First-principles data

hydroxylated m-HfO₂(001) with 7.6 bridging OH/nm², band of the antisymmetric Hf-O stretch of O bonded to three Hf (mixed with the bend of OH bonded to three Hf; skeletal bend at Hf bonded to six O; the highest in wavenumber of 3 such; one mode per cell) at the reacting site after the step O-H* + HfCl4 → O-HfCl3* + HCl, A_cell = 1.1 nm² by r²SCAN+rVV10 (remark: the product may have lower forms) => bond length averaged over the stretching bonds 2.097 Å, Cartesian IFC between the bonded atoms in the bond direction 5.9 eV/Å², assigned motion's contribution to the vibrational band 25 %